Calculated properties

orthorhombic Ta₂V₂CN (Imm2)
functional: HSE06
remark: doubtful: it includes the strain energy of another functional's geometry
formation enthalpy: -0.6 eV/atom

monoclinic Rb₃BAs₂ (C2/c), under 1.5 GPa
functional: evGW@r²SCAN
calculated bandgap energy: 3.1 eV

tetragonal La₂NiInC (P4/mmm)
functional: HISS
calculated bandgap energy: 0.0 eV

Rb4HCl3 (Cmmm)
functional: LDA
calculated Eg (direct): 3.508 eV

rhombohedral Ga₇AlAs₇Bi (R3m)
functional: PET-MAD-S 1.6+D3(BJ) (machine-learned potential)
shear modulus (VRH average): 37.60 GPa
isotropic Young's modulus in the Voigt–Reuss–Hill (VRH) scheme: 93.91 GPa
elastic constant C11: 117.2 GPa
elastic constant C12: 37.65 GPa
elastic constant C13: 30.62 GPa
elastic constant C33: 128.6 GPa

orthorhombic Ga₅P₄Sb (Imm2)
functional: DD-r²SCANH
calculated bandgap energy: 1.5 eV

trigonal Ca₂SF₂ (P3̄m1), shear strain of +3% between the [0001] and [11̄00] directions
functional: LDA
calculated bandgap energy: 3.4 eV

tetragonal BaCu₂B₂ (I4/mmm)
functional: PBEsol
DOS near EF (about ±0.2 eV): 0.344 states/eV per atom
shear modulus (VRH average): 39.70 GPa
isotropic Young's modulus in the Voigt–Reuss–Hill (VRH) scheme: 101.6 GPa
elastic constant C11: 186.0 GPa
elastic constant C12: -3.55 GPa
elastic constant C13: 51.14 GPa